First-principles data

## KBe₂B₃O₇ [C2/c, #15]
DFT (r2SCAN) results
hole mass (along b): 2.0 m_e
hole mass (along [10−1]): 5.9 m_e
hole mass (at 25° from the normal to the ab plane): 13 m_e

## C13H12Cl2O6Zn [P-1]
r²SCAN+rVV10 results
hole mass (at 19° from [1−11]): 21 m_e
hole mass (at 20° from [110]): 37 m_e